Calculated properties

| crystal | space group | system | method | remark | result |
|---|---|---|---|---|---|
| ordered Y₂Se₁.₅S₀.₅Te | C2 | - | r²SCAN | - | bulk elastic modulus 45 GPa |
| TlGeI3 | Pnma | (010) surface, 4.3 Å film | HSE | - | electron affinity χ 2.95 eV |
| ordered MnP₀.₂₅Sb₀.₆₂₅As₀.₁₂₅ | Cm | - | r²SCAN | doubtful: it relaxed to a cell whose proportions differ from the given one's by over 8% | volume 19.6 A^3/atom |
| trirutile Cr₂WO₆ | - | - | HSE | not the ground state | calculated bandgap 2.34 eV |
| Cs₂WBr₆ (cesium hexabromotungstate(IV)) | Fm3̄m | (111) surface, slab thickness = 12.2 Å | r²SCAN | - | E_vac − E_F 4.10 eV |
| Pt2Pd8Bi | P-1 | neutral Pd vacancy (site 3 of 4), 33-atom cell | MS-PBEl | - | density of states N(E) averaged over approximately E_F ± 0.4 eV 1.180 states/eV per atom |
| 2H-niobium(IV) selenide | - | - | HSE06+D3(BJ) | doubtful: the average over energy may be far from the value at the Fermi level itself, and can even change the other way | density of states N(E) averaged over approximately E_F ± 0.4 eV 0.632 states/eV per atom |
| TbIr₃B₂ | P6/mmm | sulfur incorporated on the boron sublattice (SB), sublattice concentration 1/12 | PET-OMat-S (machine-learned potential) | - | substitution energy 1.44 eV |
| Ti₂V₂GaS₈(110) surface | Imm2 | slab thickness = 14.5 Å | r²SCAN | - | E_vac − E_F 5.32 eV |
| Hf₄NiAl(101) surface | P4/mcc | slab thickness = 6.1 Å | GGA-PBEsol | - | density of states N(E) averaged over approximately E_F ± 0.2 eV 1.235 states/eV per atom |
| Cs₂GeCl₅I | I4mm | - | r²SCAN | - | bulk elastic modulus 12 GPa |
| V₃Pd₆Cu₂Ag | Cmmm | - | DFT-LDA | - | density of states N(E) averaged over approximately E_F ± 0.4 eV 0.877 states/eV per atom |